DFT results

r2SCAN meta-GGA run on Mg2PdZnGa (P21/m) finished: dip position in the reflection spectrum = 540 nm, dip reflectivity R_dip = 59 %
r2SCAN meta-GGA run on VMn2Rh3 (Pmmm) finished: formation energy per atom = -0.5 eV per atom